OH-terminated amorphous SiO2 (4.1 OH nm⁻²), reaction O-H* + Hf(MeCp)2Me(OMe) → O-Hf(MeCp)2Me* + MeOH (Hf(MeCp)2Me(OMe) = methoxo(methyl)bis(methylcyclopentadienyl)hafnium) at a full inhibitor layer of (dimethylamino)trimethylsilane (bound by SiMe3(NMe2) + H* → SiC3H9* + C2H7N; 2.8 per nm²), A = 1.45 nm² per cell by r²SCAN+rVV10 (remark: not checked against measurements; a spectator ligand has slipped on or left its metal; one patch of a glass that a learned potential made; the slab has a lower form) => reaction energy to the adsorbed products, relative to the separated reactants 2.25 eV
the reaction cyclo[C(C(CH2)(CH3))CHCHC(CH2)CHCH]* → cyclo[C(C(CH)(CH3))CHCHC(CH2)CHCH]* + H* on Ru(0001) by RPBE//rev-vdW-DF2 (remark: not checked against measurements) => reaction energy for separately adsorbed reactants and products -0.22 eV
MoO2(CH3)Br + H → MoO2Br + CH4 reaction with all species adsorbed on Mo(110) by optB88-vdW//rev-vdW-DF2 (remark: this method puts whole depositions too far uphill) => reaction energy for separately adsorbed reactants and products 0.39 eV
the reaction Ir(Me-amd)* + O* → Ir(CH3NC(CH3)NCH2)* + OH* on Ir(111), Me-amd: N,N'-dimethylacetamidinate by rev-vdW-DF2 (remark: this method puts whole depositions too far uphill) => reaction energy for separately adsorbed reactants and products 0.04 eV
reaction Ti(N(CH3)2)2Cp(NH)* + H* → Ti(N(CH3)2)Cp(NH)* + HN(CH3)2* on N/Ti-terminated TiN(100) by rev-vdW-DF2 (remark: this method puts whole depositions too far uphill) => reaction energy for separately adsorbed reactants and products -1.32 eV
SiH3(ads) → SiH2(ads) + H(ads) on Si-terminated RhSi(011) (MnP type, axes b < a < c) by r²SCAN+rVV10//rev-vdW-DF2 (remark: not checked against measurements) => reaction energy for separately adsorbed reactants and products -0.11 eV
the reaction BOC(CF3)(CHC(CF3)(O))* → hfac* + B* on Rh(111), hfac: hexafluoroacetylacetonate by optB88-vdW//rev-vdW-DF2 (remark: not checked against measurements) => reaction energy for separately adsorbed reactants and products 0.93 eV
formation of CN* and adsorbed atomic carbon from CCN* on silicon-terminated IrSi(011) in the b < a < c cell setting by RPBE//rev-vdW-DF2 (remark: not checked against measurements) => reaction energy for separately adsorbed reactants and products 0.61 eV
SiBr2N(CH3)2* dissociation to N(CH3)2* + SiBr2* on Si-terminated WSi2(112) (tetragonal phase) by optB88-vdW//rev-vdW-DF2 (remark: not checked against measurements) => reaction energy for separately adsorbed reactants and products 0.06 eV
H-capped silicon (100)-(2×1) surface, one H on each atom of the dimers, reaction Mo(MeCp)(CO)2(NO) → Mo(MeCp)(CO)(NO)* + CO (Mo(MeCp)(CO)2(NO) = dicarbonyl(methylcyclopentadienyl)(nitrosyl)molybdenum), A = 1.18 nm² per cell by r²SCAN+rVV10 (remark: not checked against measurements) => reaction energy to the adsorbed products, relative to the separated reactants 0.28 eV, overall reaction energy, separated reactants to separated products 0.42 eV, gaseous product desorption energy 0.13 eV
hydroxylated m-ZrO2(-111) with 4.5 bridging OH/nm², reaction O-H* + Hf(OtBu)4 → O-Hf(OtBu)3* + tBuOH (Hf(OtBu)4 = tetrakis(tert-butoxo)hafnium), A = 1.33 nm² per cell by HSE06-D3(BJ)//r²SCAN+rVV10 (remark: not checked against measurements) => reaction energy to the adsorbed products, relative to the separated reactants -2.38 eV, overall reaction energy, separated reactants to separated products -1.86 eV, ΔE_rxn (separated reactants → separated products, surface annealed) -2.10 eV, gaseous product desorption energy 0.52 eV
*Mo(NH3)F → *MoF + *NH3 on β-Mo2N(001) (Mo/N-terminated) by RPBE//rev-vdW-DF2 (remark: this method puts whole depositions too far uphill; the program warned about an electronic state) => reaction energy for separately adsorbed reactants and products -0.42 eV